First-principles data

formula	system	functional	remark	result
a-Al2O3 with a surface OH coverage of 7.2 per nm²	reaction C2H3O2* + H2O → AcOH + OH* at a full inhibitor layer of acetic acid (bound by AcOH + OH* → C2H3O2* + H2O; 5.4 per nm²), in-plane cell area 1.11 nm²	r2SCAN+rVV10	one patch of a glass that a learned potential made; the slab has a lower form	length of the new O-Al bond in the product 1.74 Å
reaction HfCl* → Hf* + Cl* on Si-terminated HfSi(210) (axes b < c < a)	-	harmonic transition-state theory on optB88-vdW//rev-vdW-DF2	the same calculation in rev-vdW-DF2 missed its lab check on barriers	log10 of the forward rate constant in s⁻¹ at 200 °C 0.4; log10 of the forward rate constant in s⁻¹ at 300 °C 2.5; log10 of the forward rate constant in s⁻¹ at 400 °C 4.0; log10 of the reverse rate coefficient in s⁻¹ per surface site at 300 °C, for unit coverages of the reacting species 10.4
the gas-phase dissociative electron attachment e⁻ + MoO(NH2)2 → MoO(NH2) + NH2⁻	-	r2SCAN-D4//ωB97X-D3(BJ)	not checked against measurements; a ground state's spin is unsure	thermochemical threshold E_th(0 K) 2.88 eV
two layers of pseudomorphic Ag on Ru(0001)	-	r2SCAN+rVV10	the added element's arrangement is assumed	work function Φ 4.7 eV